Computed values

Crystal, Space group, Method, Result
MgCdZn3Se5, Imm2, optPBE-vdW, computed smallest valence-to-conduction band gap at the same k-point 1.068 eV
Mo5W3, "Fmmm, #69", DFT-PBEsol, room-temperature resistivity 5 μΩ·cm